DFT results

According to HISS, substitutional N on an O site near the amorphous Al<sub>2</sub>O<sub>3</sub>/amorphous InGaZn<sub>4</sub>O<sub>7</sub> interface (within non-crystalline InGaZn<sub>4</sub>O<sub>7</sub>, 6.4 Å from interface no. 1) (remark: one site in one model; shallow levels aren't counted; a nearby site is lower; a lower state of another sort isn't counted; includes a wider rearrangement of the stack; a more oxidized form may be more stable) has a stable charge with the Fermi level at the VBM of amorphous InGaZn4O7 of 5 e.
According to HISS, Ag_i point defect near the interface of a-HfO<sub>2</sub> on a-InGaZn<sub>4</sub>O<sub>7</sub> (located 3.7 Å inside the amorphous InGaZn<sub>4</sub>O<sub>7</sub> layer from interface 2, coordinated by 4 O at charge +5 and by 3 O + 3 Zn at charge +1) (remark: one site in one model; shallow levels aren't counted; includes a wider rearrangement of the stack; the defect moves or rebonds away from this site; its depth differs with its charge) has a stable charge with the Fermi level at the VBM of amorphous InGaZn4O7 of 5 e and a stable charge with the Fermi level at the CBM of amorphous InGaZn4O7 of 1 e.